DFT results

Calculations on BaLaB2O6 in C2/c with r²SCAN yield a centroid of the phonon DOS of 426 cm⁻¹, a Debye temperature θ_D from the average phonon frequency of 818 K, a maximum phonon gap of 250 cm⁻¹, a zero-point vibrational energy of 79.3 meV/atom and a specific heat c_v at 298 K of 0.451 J g⁻¹ K⁻¹. Calculations on NiLiH3 in Pm-3m with r²SCAN yield a high-energy cut-off of the phonon spectrum of 230 meV. With r²SCAN, we obtain for Sr2ZnGe2OS6 in P-421m (at 300 K) a phonon frequency at 50% of cumulative κ_lat (grain size 100 nm) of 43 cm⁻¹ and a phonon frequency at 90% of cumulative κ_lat (grain size 100 nm) of 117 cm⁻¹. With HSE06 + SOC, we obtain for SnGaBa2As in P21/m a 300 K conductivity-to-relaxation-time ratio (undoped) of 0.046 ×10¹⁸ per Ω m s, a 600 K conductivity-to-relaxation-time ratio (undoped) of 0.94 ×10¹⁸ per Ω m s and a 900 K conductivity-to-relaxation-time ratio (undoped) of 3.1 ×10¹⁸ per Ω m s.